Calculated properties

An O atom (bonded to 3 Ga; 2.45 Å from the defect) at an O vacancy holding one H (charge +1; as H on metal; the missing O was bonded to 3 Ga; nearest metals Ga at 1.7 Å, Ga at 1.8 Å, Ga at 2.4 Å, Ga at 3.0 Å and Ga at 3.1 Å) in Ga<sub>2</sub>O<sub>3</sub> in the amorphous state was studied in HSE06 on r2SCAN geometries (remark: such values missed their lab check; a learned potential made the glass; includes a lasting rearrangement of the glass), where its ¹⁷O quadrupole coupling C_Q (eQV_zz/h) equals 6.72 MHz.